According to optB86b-vdW on r2SCAN geometries, Pt migration by the interstitial mechanism in NbC in Fm-3m (remark: not checked against measurements) has a migration barrier (in all three dimensions) of 3.15 eV, a solution energy at the highest saddle (against bulk Pt) of 10.38 eV, an energy of the true interstitial above the lowest form, where it takes a host atom's site of 1.28 eV and a migration barrier as a true interstitial, never resting on a host atom's site of 1.87 eV.